{"formula": "Zr2V3Ni", "sg": "R-3m", "xc": "r²SCAN", "single-crystal elastic constant C11 [GPa]": 178, "single-crystal elastic constant C12 [GPa]": 95.1, "single-crystal elastic constant C13 [GPa]": 106, "single-crystal elastic constant C33 [GPa]": 258, "single-crystal elastic constant C44 [GPa]": 50.7, "single-crystal elastic constant C14 [GPa]": -2.1}
{"formula": "Ti5B2As", "sg": "I4/mcm", "xc": "r²SCAN", "net spin moment [μB per atom]": 0.3}
{"formula": "SrCuF6", "sg": "P-1", "xc": "r²SCAN", "G-modulus [GPa]": 23.1, "elastic modulus (E) [GPa]": 60.5, "Poisson coefficient": 0.31, "mass density [g/cm3]": 4.54, "bulk modulus −V(∂P/∂V) [GPa]": 49.2, "universal anisotropy": 2.5}
{"formula": "BaCdV2O7", "sg": "Pnma", "xc": "r²SCAN", "single-crystal elastic constant C44 [GPa]": 0.5, "single-crystal elastic constant C55 [GPa]": 24.3, "single-crystal elastic constant C66 [GPa]": 20.1}
{"formula": "RbSr3Cu4Cl12", "sg": "R32", "xc": "r²SCAN+U+rVV10", "absolute value of the nuclear quadrupole coupling constant of strontium [MHz]": 12.1, "highest ν_NQR(Sr) [MHz]": 1.89}
{"formula": "Rb2Cr2US6", "sg": "C2/m", "xc": "r²SCAN+rVV10", "B/G": 2.01, "longitudinal speed of sound [km s⁻¹]": 4.18, "sound velocity v_T (shear mode) [km s⁻¹]": 2.29, "Debye sound velocity v_D [km s⁻¹]": 2.55, "Debye temperature θ_D [K]": 261, "κ_L,min [W/mK]": 0.57}
{"formula": "La3AuGe3", "sg": "Imm2", "xc": "r²SCAN", "average QTAIM atomic volume of La [Å3]": 24.8, "average QTAIM atomic volume of Au [Å3]": 27.1, "average QTAIM atomic volume of Ge [Å3]": 26.9}
{"formula": "V3Cr2Ni", "sg": "P4/mmm", "xc": "r²SCAN", "absolute value of the nuclear quadrupole coupling constant of nickel [MHz]": 6.02, "highest ν_NQR(Ni) [MHz]": 3.01}
{"formula": "Ca12As5N2", "sg": "C2/m", "xc": "r²SCAN+rVV10", "maximum ρλ over the transport axes [×10⁻¹⁶ Ω m²]": 189, "transport spin polarization [%]": 39}
{"formula": "MnRu2", "sg": "C2/m", "xc": "r²SCAN", "G-modulus [GPa]": 125, "elastic modulus (E) [GPa]": 313, "Poisson coefficient": 0.25, "mass density [g/cm3]": 10.6, "bulk modulus −V(∂P/∂V) [GPa]": 208, "universal anisotropy": 0.11}
{"formula": "VIrSi", "sg": "P-6m2", "xc": "r²SCAN", "average QTAIM atomic volume of V [Å3]": 9.5, "average QTAIM atomic volume of Ir [Å3]": 19.7, "average QTAIM atomic volume of Si [Å3]": 11.6}
{"formula": "CaLa3Cu4", "sg": "P4/mmm", "xc": "r²SCAN", "Ca-3d N(E_F) per eV per Ca atom": 0.53, "La-5d N(E_F) per eV per La atom": 1.05, "La-4f N(E_F) per eV per La atom": 0.14, "Cu-3d N(E_F) per eV per Cu atom": 0.11}
{"formula": "RbSrGaF6", "sg": "P312", "xc": "r²SCAN", "average QTAIM atomic volume of Rb [Å3]": 28.0, "average QTAIM atomic volume of Sr [Å3]": 17.9, "average QTAIM atomic volume of Ga [Å3]": 6.5, "average QTAIM atomic volume of F [Å3]": 17.5}
{"formula": "Ca6RhPd", "sg": "C2/m", "xc": "r²SCAN+rVV10", "average volume per atom [A^3/atom]": 34}
{"formula": "V3Mo2Rh", "sg": "P4/mmm", "xc": "r²SCAN", "unscreened Drude plasma frequency ħω_p [eV]": 3.92, "lowest bare plasma energy over all polarisations [eV]": 3.43, "lowest plasmon excitation energy [eV]": 11.18, "localized surface plasmon resonance quality factor −ε_1/ε_2 at 633 nm": 0.31, "opaque-surface solar absorptance α_sol [%]": 32, "light transmittance τ_v of a 10 nm layer [%]": 15}
{"formula": "Sc5SeS5", "sg": "C2/m", "xc": "r²SCAN", "principal component of the electric field gradient at the selenium site [×10²¹ V/m²]": 1.46, "selenium electric field gradient (EFG) asymmetry parameter": 0.13}
{"formula": "KFeIrO6", "sg": "C2", "xc": "r²SCAN+U", "average QTAIM atomic volume of K [Å3]": 20.7, "average QTAIM atomic volume of Fe [Å3]": 7.1, "average QTAIM atomic volume of Ir [Å3]": 10.5, "average QTAIM atomic volume of O [Å3]": 15.5}
{"formula": "Na2MgCl4", "sg": "Pbam", "xc": "r²SCAN", "principal component of the electric field gradient at the sodium site [×10²¹ V/m²]": -0.48, "sodium electric field gradient (EFG) asymmetry parameter": 0.94, "absolute value of the nuclear quadrupole coupling constant of sodium [MHz]": 1.21, "highest ν_NQR(Na) [MHz]": 0.689, "principal component of the electric field gradient at the magnesium site [×10²¹ V/m²]": -0.81, "magnesium electric field gradient (EFG) asymmetry parameter": 0.54}
{"formula": "La3Fe2Ge2N3", "sg": "I4/mmm", "xc": "r²SCAN", "G-modulus [GPa]": 64.4, "elastic modulus (E) [GPa]": 165, "Poisson coefficient": 0.28, "mass density [g/cm3]": 7.05, "bulk modulus −V(∂P/∂V) [GPa]": 125, "universal anisotropy": 0.33}
{"formula": "BaZn2As2", "sg": "Fddd", "xc": "r²SCAN+rVV10 shifted to the HSE06 gap", "long-wavelength refractive index": 3.42, "high-frequency dielectric constant ε_∞": 11.7, "real refractive index (589 nm)": 4.49, "Δn(λ → ∞)": 0.221, "birefringence value (Δn) at λ = 589 nm": 0.469, "E_onset (direct absorption, α = 1/μm) [eV]": 1.64}
{"formula": "ScIr4B4", "sg": "P42/nmc", "xc": "r²SCAN", "CIE 1976 lightness": 77, "CIELAB a* (+ red, − green)": 0.00, "CIELAB b*": -2, "C*_ab": 2}
{"formula": "Co20Al3B6", "sg": "Fm-3m", "xc": "r²SCAN", "single-crystal elastic constant C11 [GPa]": 333, "single-crystal elastic constant C12 [GPa]": 168, "single-crystal elastic constant C44 [GPa]": 131}
{"formula": "Ca2B5", "sg": "C2/c", "xc": "r²SCAN", "unscreened Drude plasma frequency ħω_p [eV]": 2.04, "lowest bare plasma energy over all polarisations [eV]": 1.62, "lowest plasmon excitation energy [eV]": 1.31, "width of the transparent window on the high-energy side of the plasmon [eV]": 0.00, "opaque-surface solar absorptance α_sol [%]": 60, "light transmittance τ_v of a 10 nm layer [%]": 41}
{"formula": "Sc2Mn12GaGe11", "sg": "P-6m2", "xc": "r²SCAN", "average QTAIM atomic volume of Sc [Å3]": 10.9, "average QTAIM atomic volume of Mn [Å3]": 11.7, "average QTAIM atomic volume of Ga [Å3]": 14.6, "average QTAIM atomic volume of Ge [Å3]": 17.6}